Calculated properties

1. NbTiS4 (1 0 0) in Cmmm, 12.5 Å thick film: PBEsol surface energy 0.5 J/m²
2. Al6SbP2As3 (10-10) in P31m, 12.0 Å thick film: PBEsol surface energy 0.8 J/m²
3. ZnMg2 (10-10) in P-62m, 13.9 Å thick film: PET-OMat-S (machine-learned potential) surface energy 0.6 J/m²
4. MoSi in P213, (001) surface, 9.7 Å film: SevenNet-0 (machine-learned potential) surface energy 1.7 J/m²
5. Ru2PtNi in C2/m, (010) surface, 4.0 Å film: r²SCAN+rVV10 (remark: doubtful: it includes the strain energy of another functional's geometry) surface energy 3.0 J/m²
6. HfZrSe4 in R-3m, (11-20) surface, 7.4 Å film: MACE-MPA-0 (machine-learned potential) surface energy 0.4 J/m²
7. AuLiO (1 0 0) in I4/mmm, 4.6 Å thick film: r²SCAN+SOC (remark: doubtful: it includes the strain energy of another functional's geometry) surface energy 1.7 J/m²
8. CuAuZr2Hf2 (1 0 0) in C2/m, 11.2 Å thick film: PBEsol surface energy 2.5 J/m²
9. Pb2Mo (0001) in P6222, 7.6 Å thick film: r2SCAN surface energy 0.2 J/m²
10. AlNiReLu (1 1 0) in F-43m, 6.7 Å thick film: PBE (remark: doubtful: it includes the strain energy of another functional's geometry) surface energy 1.4 J/m²
11. ordered CoGe0.5Si0.5 (0 0 1) in P21, 4.5 Å thick film: PBEsol surface energy 2.2 J/m²
12. rutile CrO2 in P42/mnm, (100) surface, 11.0 Å film: PBEsol surface energy 1.1 J/m²